First-principles data

Calculations on ZnIrF6 [#148] with DFT-PBEsol (remark: without LO-TO splitting) yield an ω_max(Γ) of 625 cm⁻¹.
With HSE12+SOC, we obtain for Nb2Se [#129] a calculated energy band gap of 0.00 eV.